Calculated properties

When Heusler TbPd2Sn is calculated with r²SCAN, the minimum Pd–Sn interatomic distance is 2.93 Å and the minimum Tb–Pd interatomic distance is 2.93 Å.